Calculated properties

Formula  Symmetry  Method  Remark  Result
CuNi2AgAl4  P4/mmm  PET-OMat-S (machine-learned potential)  -  shear modulus (Hill average) 44.53 GPa; Young's modulus (Hill average) 120.2 GPa; elastic constant C11 221.1 GPa; elastic constant C12 57.11 GPa; elastic constant C13 123.2 GPa; elastic constant C33 148.6 GPa
Hf3Si3As8  Imm2  LDA  -  energy of formation -0.2 eV per atom
Pb3ZrPtS7  I4mm  r2SCAN  doubtful: it includes the strain energy of another functional's geometry  energy of formation -0.6 eV per atom
ordered SnS0.5Se0.5  R-3m  PBE  -  elastic constant C44 43.57 GPa; Poisson's ratio (Hill average) 0.256; longitudinal speed of sound in a polycrystal 4.062 km/s; transverse speed of sound in a polycrystal 2.325 km/s; elastic Debye temperature 258.3 K